Computed values

With r2SCAN meta-GGA, we obtain for orthorhombic Cu2SiS3 in No. 36 (-2% (001) biaxial strain) a ΔE vs. the undeformed cell of 8.061 meV atom⁻¹ and a direction-averaged in-plane stress σ_ip (positive for tension) of -3.776 GPa.
Calculations on tetragonal AlGa2NP2 in No. 119 (-2.4% (001) biaxial strain) with DFT (PBEsol) yield a ΔE vs. the undeformed cell of 10.51 meV atom⁻¹ and a direction-averaged in-plane stress σ_ip (positive for tension) of -4.086 GPa.